First-principles data

formula & symmetry & case & functional & remark & result \\
\hline
tetragonal CuPt2Ti & #123 & - & optPBE-vdW & - & density of states within about 0.4 eV of the Fermi energy 0.479 states/eV per atom \\
monoclinic Nb2Te3 & #11 & (110)-oriented surface, 9.5-Å-thick slab & r2SCAN+D3(BJ)-ATM & - & calculated Eg (direct) 0.267 eV \\
BaPb2F5I & P4/nmm & (100) surface, 12.0 Å film & DFT (PBEsol) & - & calculated Eg (direct) 3.146 eV \\
monoclinic Ge7C & #6 & Al_Ge (site 3 of 7), 1 of 28 replaced & hybrid DFT (HSE06) & - & density of states within about 0.4 eV of the Fermi energy 0.089 states/eV per atom \\
orthorhombic ordered Si0.5Ge0.125Sn0.375 & #38 & neutral Vac_Si (site 1 of 3), 32-atom simulation cell, with respect to the elemental phases & DFT (r2SCAN) & doubtful: it includes the strain energy of another functional's geometry & formation enthalpy 1.56 eV \\
trigonal InAu3Sc2 & #164 & (10-10)-oriented surface, 4.1-Å-thick slab & mBEEF & - & density of states within about 0.2 eV of the Fermi energy 0.790 states/eV per atom \\
triclinic CdGe2O5 & #2 & - & DFT (PBEsol) & - & formation enthalpy -1.59 eV per atom \\
tetragonal Ti8Si & #139 & - & DFT (PBEsol) & without LO-TO splitting & ω_max(Γ) 316 1/cm \\
Ca2PdZn4Si3 & P-4m2 & Ag substituting for Zn (site 1 of 3), 1 in 12 & SevenNet-l3i5 (machine-learned potential) & - & substitution energy E_sub 0.17 eV \\
orthorhombic GaHgZnV & #47 & - & hybrid DFT (HSE06) & - & bulk modulus B0 121 GPa \\
rhombohedral InGeTe & #166 & two-dimensional (2D) nanosheet, 1 layer thick & HSE06+D3(BJ) & - & calculated energy band gap 0.77 eV \\
Pd8Si2S & C2/m & (110) surface, 11.5 Å film & DFT (r2SCAN) & - & average nearest-neighbor distance 2.370 angstrom; vertical distance between the film's topmost and bottommost nuclei 10.91 angstrom; minimum interatomic distance 2.281 angstrom \\
K6H4ClF & C2/m & - & hybrid DFT (HSE06) & - & average distance between F and its 6 nearest neighbours 2.814 angstrom; average distance between Cl and its 6 nearest neighbours 3.024 angstrom \\
tetragonal Pt4CoV5 & #123 & (110)-oriented surface, 3.8-Å-thick slab & hybrid DFT (HSE06) & - & workfunction 4.70 eV \\
tetragonal Zr3Li & #139 & neutral Li_Zr (site 2 of 2), 32-atom host supercell & DFT (r2SCAN) & - & density of states within about 0.4 eV of the Fermi energy 1.043 states/eV per atom \\
trigonal Ba3P2O2Se6 & #164 & - & DFT (PBEsol) & - & second-order elastic constant C44 15.58 GPa; Voigt-Reuss-Hill Poisson ratio ν_VRH 0.335; longitudinal sound velocity vl (polycrystalline) 3.185 km s⁻¹; isotropic aggregate VS 1.587 km s⁻¹; elastic-constant Debye temperature TD 177.3 K \\
tetragonal ZnCoHfSc & #99 & Zr_Hf, doped with 25% zirconium & PBEsol+SOC & doubtful & net spin magnetic moment per cell 1.111 Bohr magnetons; largest atomic spin magnetic moment 0.350 Bohr magnetons \\
La5Rh2Au & Fmmm & Ru substituting for Rh, 1 in 8 & DFT (r2SCAN) & - & density of states within about 0.4 eV of the Fermi energy 1.019 states/eV per atom \\
TaS2H & R3m & - & DFT (LDA) & - & formation enthalpy -1.09 eV per atom \\
trigonal Ni3CoFe2 & #164 & (11-20)-oriented surface, 3.7-Å-thick slab & HSEsol & doubtful: the cells may be in different spin or electronic states, so their differences needn't come from the stated change & density of states within about 0.2 eV of the Fermi energy 0.213 states/eV per atom; spin polarization P close to the Fermi level -15.68 %; largest atomic spin magnetic moment 3.326 Bohr magnetons \\
rhombohedral MgB2GeO6 & #148 & neutral Vac_B, 40-atom host supercell & hybrid DFT (HSE06) & - & calculated max. energy gap near EF 3.084 eV; calculated HOMO-LUMO energy gap ΔEHL 2.659 eV; net spin magnetic moment per cell 3 Bohr magnetons; largest atomic spin magnetic moment 0.808 Bohr magnetons \\
tetragonal Ni2CeP2 & #139 & neutral Vac_Ce, 25-atom simulation cell, with respect to the elemental phases & PET-OMat-S (machine-learned potential) & - & formation enthalpy 3.67 eV \\
rhombohedral GaIr2Ca3 & #167 & - & hybrid DFT (HSE06) & - & density of states within about 0.4 eV of the Fermi energy 0.414 states/eV per atom \\
orthorhombic Hg2Ba & #74 & (110)-oriented surface, 4.3-Å-thick slab & WC & - & surface energy 1.07 J/m2 \\
monoclinic AgPd6Mn2 & #12 & (100)-oriented surface, 12.3-Å-thick slab & DFT (PBEsol) & not the ground state & surface energy 1.92 J/m2 \\
tetragonal Zn2HgSeTe2 & #119 & neutral Vac_Te, 30-atom host supercell & PBE0@PBE & - & calculated max. energy gap near EF 1.919 eV; calculated HOMO-LUMO energy gap ΔEHL 1.919 eV \\
trigonal Al3AgLa3Ge2 & #157 & - & HSE03 & - & density of states within about 0.4 eV of the Fermi energy 0.383 states/eV per atom \\
hexagonal Al3PdRh2Zr3 & #189 & (10-10)-oriented surface, 6.2-Å-thick slab & DFT (PBEsol) & - & surface energy 2.23 J/m2 \\
hexagonal BiAgBa & #187 & (11-20)-oriented surface, 4.9-Å-thick slab & PET-OMat-S (machine-learned potential) & - & surface energy 0.48 J/m2 \\
trigonal Mo2FeKO8 & #164 & (10-10)-oriented surface, 9.8-Å-thick slab & LDA+U & - & largest atomic spin magnetic moment 3.219 Bohr magnetons \\
chalcopyrite InAgSe2 & #122 & Ir_Ag, 1 of 8 replaced & DFT (r2SCAN) & - & cell parameter a 6.120 angstrom; length of lattice vector c 11.89 angstrom; avg. dopant–NN distance (4 neighbors) 2.430 angstrom; per-atom volume change ΔV/V0 -0.867 % \\
tetragonal Cu7Ag2 & #139 & (101)-oriented surface, 10.9-Å-thick slab & DFT (LDA) & - & density of states within about 0.2 eV of the Fermi energy 0.296 states/eV per atom \\